formula & space group & theory & volume per atom [Å3/atom] \\
\hline
lead scandium selenide (PbSc$_2$Se$_4$) & Pnma & r2SCAN+rVV10 & 24.4 \\